Calculated properties

Q: What does transition-state theory on r2SCAN+rVV10 give for WOCl4 adsorbed on a full inhibitor layer of butanethiol (bound by BuSH → C4H9S* + ½ H2; 6.1 per nm²) on W(110) (clean surface) (cell footprint 1.48 nm², gas pressure set to 10 Pa) (remark: not checked against measurements; the adsorbed precursor is ionized, so this holds only at about one per cell; with estimated vibrations)?
A: The log10 of the equilibrium fractional coverage by the intact molecule, ignoring reactions (400 °C) is -3.8.

Task: estimate the transition-state theory on optB88-vdW//r2SCAN+rVV10 result for H2O adsorbed on a full inhibitor layer of ethanol (bound by EtOH → C2H5O* + ½ H2; 4.2 per nm²) on Pt(111) (clean surface) (cell footprint 1.67 nm², gas pressure set to 10 Pa) (remark: r2SCAN+rVV10 missed its lab check on layers' densities and losses).
Answer: log10 of the equilibrium fractional coverage by the intact molecule, ignoring reactions (250 °C) -5.9

Q: What does transition-state theory on optB88-vdW//r2SCAN+rVV10 give for MoCl5 adsorbed on a full inhibitor layer of (dimethylamino)trimethylsilane (bound by SiMe3(NMe2) + H* → SiC3H9* + C2H7N; 2.7 per nm²) on a-MoO$_{3}$ surface (4.1 OH nm⁻²) representing the native oxide of molybdenum (cell footprint 1.46 nm², gas pressure set to 10 Pa) (remark: not checked against measurements; a surface atom is drawn up, over an unknown barrier; one patch of a glass that a learned potential made; with estimated vibrations)?
A: The log10 of the equilibrium fractional coverage by the intact molecule, ignoring reactions (400 °C) is -7.9.

Task: estimate the transition-state theory on rev-vdW-DF2//r2SCAN+rVV10 result for (2,4-dimethylpentadienyl)(ethylcyclopentadienyl)ruthenium adsorbed on a full inhibitor layer of aniline (bound by aniline → C6H6N* + ½ H2; 5.4 per nm²), less one molecule per cell, on Cu(111) (clean surface) (cell footprint 1.48 nm², gas pressure set to 10 Pa) (remark: not checked against measurements; with estimated vibrations).
Answer: log10 of the equilibrium fractional coverage by the intact molecule, ignoring reactions (250 °C) -10.5

Task: estimate the transition-state theory on ωB97M-V//r2SCAN+rVV10 result for tetrakis(dimethylamido)zirconium adsorbed on a full inhibitor layer of acetylacetone (enol) (bound by Hacac + OH* → C5H7O2* + H2O; 3.0 per nm²) on hydroxylated monoclinic ZrO$_{2}$ ($\bar{1}$11) surface with a bridging OH density of 4.5 nm⁻² (cell footprint 1.33 nm², gas pressure set to 10 Pa) (remark: not checked against measurements; with estimated vibrations).
Answer: log10 of the equilibrium fractional coverage by the intact molecule, ignoring reactions (250 °C) -8.6

Q: What does transition-state theory on optB88-vdW//r2SCAN+rVV10 give for tris(acetylacetonato)iridium adsorbed on TiN (100), bare (cell footprint 1.78 nm², gas pressure set to 10 Pa) (remark: not checked against measurements; the adsorbed molecule has a nearly broken bond)?
A: The log10 of the equilibrium fractional coverage by the intact molecule, ignoring reactions (250 °C) is 0.0.

Task: estimate the transition-state theory on optB88-vdW//r2SCAN+rVV10 result for (cyclopentadienyl)tris(dimethylamido)hafnium adsorbed on pristine cubic TaN(100), distorted (cell footprint 1.54 nm², gas pressure set to 10 Pa) (remark: not checked against measurements; a structure isn't fully relaxed; includes a rearrangement of the surface; its electronic state is in doubt; the ideal slab's distortion is peculiar to this cell).
Answer: log10 of the equilibrium fractional coverage by the intact molecule, ignoring reactions (250 °C) 0.0

Task: estimate the transition-state theory on r2SCAN+rVV10 result for bis(ethylcyclopentadienyl)ruthenium adsorbed on a full inhibitor layer of butylsilane (bound by SiH3(nBu) → SiC4H10* + H2; 6.3 per nm²) on bare Ru(0001) (1.57 nm² cell, gas at 10 Pa) (remark: not checked against measurements; the reference layer relaxed to a lower form; with estimated vibrations).
Answer: log10 of the equilibrium fractional coverage by the intact molecule, ignoring reactions (250 °C) -8.6

Task: estimate the transition-state theory on rev-vdW-DF2//r2SCAN+rVV10 result for MoO2Cl2 adsorbed on a full inhibitor layer of (dimethylamino)trimethylsilane (bound by SiMe3(NMe2) + F* → C2H6N* + SiC3H9F; 2.5 per nm²), less one molecule per cell, on fluorine-functionalized amorphous HfO$_{2}$ at a coverage of 6.7 F/nm² (cell footprint 1.19 nm², gas pressure set to 10 Pa) (remark: not checked against measurements; one patch of a glass that a learned potential made; the slab has a lower form; with estimated vibrations).
Answer: log10 of the equilibrium fractional coverage by the intact molecule, ignoring reactions (400 °C) -6.5

Task: estimate the transition-state theory on optB88-vdW//r2SCAN+rVV10 result for tetrakis(dimethylamido)hafnium adsorbed on a full inhibitor layer of (3-aminopropyl)triethoxysilane (bound by APTES → SiC9H22NO3* + H*; 1.7 per nm²), less one molecule per cell, on amorphous Si$_{3}$N$_{4}$ with 4.3×10¹⁴ cm⁻² NH$_{2}$ and 4.3×10¹⁴ cm⁻² NH (cell footprint 1.16 nm², gas pressure set to 10 Pa) (remark: not checked against measurements; one patch of a glass that a learned potential made; the slab has a lower form; with estimated vibrations).
Answer: log10 of the equilibrium fractional coverage by the intact molecule, ignoring reactions (250 °C) -10.0

Q: What does transition-state theory on HSE06-D3(BJ)//r2SCAN+rVV10 give for MoCl5 adsorbed on a full inhibitor layer of phenylphosphonic acid (bound by PhPO3H2 + OH* → PC6H6O3* + H2O; 3.6 per nm²) on OH-terminated amorphous Al$_{2}$O$_{3}$ (7.2 OH nm⁻²) (cell footprint 1.11 nm², gas pressure set to 10 Pa) (remark: not checked against measurements; one patch of a glass that a learned potential made; the slab has a lower form; with estimated vibrations)?
A: The log10 of the equilibrium fractional coverage by the intact molecule, ignoring reactions (400 °C) is -5.3.

Q: What does transition-state theory on r2SCAN+rVV10 give for H2 adsorbed on amorphous SiO2 with 4.1 OH per nm², carrying the product of O-H* + Mo(MeCp)(CO)2(NO) → O-Mo(CO)2(NO)* + MeCpH (cell footprint 1.45 nm², gas pressure set to 10 Pa) (remark: not checked against measurements; one patch of a glass that a learned potential made; the slab has a lower form)?
A: The log10 of the equilibrium fractional coverage by the intact molecule, ignoring reactions (250 °C) is -7.7.

Q: What does transition-state theory on r2SCAN+rVV10 give for AlCl3 adsorbed on bare Mo(110) (1.12 nm² cell, gas at 10 Pa)?
A: The log10 of the equilibrium fractional coverage by the intact molecule, ignoring reactions (250 °C) is 0.0.

Task: estimate the transition-state theory on rev-vdW-DF2//r2SCAN+rVV10 result for tetrakis(dimethylamido)hafnium adsorbed on a full inhibitor layer of butylphosphonic acid (bound by BuPO3H2 + OH* → PC4H10O3* + H2O; 1.4 per nm²), less one molecule per cell, on amorphous WO3 with 4.1 OH per nm² (a model of tungsten's native oxide) (1.46 nm² cell, gas at 10 Pa) (remark: not checked against measurements; one patch of a glass that a learned potential made; with estimated vibrations).
Answer: log10 of the equilibrium fractional coverage by the intact molecule, ignoring reactions (250 °C) -8.7

Q: What does transition-state theory on rev-vdW-DF2//r2SCAN+rVV10 give for tricarbonyl(2,3-dimethylbutadiene)ruthenium adsorbed on Si(100)-(2×1), with one OH and one H on each dimer, and every OH on the same side of the row (1.18 nm² cell, gas at 10 Pa) (remark: not checked against measurements)?
A: The log10 of the equilibrium fractional coverage by the intact molecule, ignoring reactions (250 °C) is -9.0.

Q: What does transition-state theory on rev-vdW-DF2//r2SCAN+rVV10 give for MoCl5 adsorbed on 4H-SiC(0001) slab with every top-layer silicon atom terminated by one hydrogen atom (cell footprint 0.98 nm², gas pressure set to 10 Pa) (remark: not checked against measurements; on the hexagonally stacked one of this polytype's two terraces)?
A: The log10 of the equilibrium fractional coverage by the intact molecule, ignoring reactions (250 °C) is -10.1.

Q: What does transition-state theory on HSE06-D3(BJ)//r2SCAN+rVV10 give for H2 adsorbed on Cu2O(100) with 5.6 bridging OH per nm² (a model of copper's native oxide), carrying the product of Ru(C6H6)(chd) → C12H13Ru* + H* (by C-H scission, and then H2O leaves to the gas, taking the surface's OH with it) (cell footprint 1.43 nm², gas pressure set to 10 Pa) (remark: not checked against measurements; the precursor's own reaction is doubtful)?
A: The log10 of the equilibrium fractional coverage by the intact molecule, ignoring reactions (250 °C) is -7.7.